Simulation summary

MGGAC run on Ca2AuO2Br (11-20) [R-3m], 9.4 Å film finished: calculated smallest direct gap = 2.709 eV
HSE06+D3(BJ) run on CaSn2S5 [Pmmn] finished: calculated smallest direct gap = 2.214 eV, hole mass (harmonic mean over directions) = 0.811 m_e